Simulation summary

Compound; Space group; Case; Functional; Remark; D(E) averaged from about 0.4 eV below to about 0.4 eV above E_F [states/eV per atom]
cubic potassium antimonide (KSb2); Fd-3m, cubic; -; r²SCAN+rVV10; doubtful: the k-mesh, or the interpolation on it, may be too coarse; 0.249
monoclinic tin silicide (SnSi3); P2_1/m, monoclinic; Bi dopant on a Sn site (Bi_Sn), 1 in 8; DFT (PBEsol); -; 0.241
CoGa3; P42/mnm; -; DFT-LDA; -; 0.409
monoclinic molybdenum tungsten oxide (MoWO4); Pc, monoclinic; -; DFT (PBE); -; 0.224